Simulation summary

crystal & symmetry & functional & remark & calculated bandgap energy [eV] \\
\hline
Sc$_2$DyRb$_3$O$_6$ & #193 & DFT-HSE06 & 4f levels left out & 5.12 \\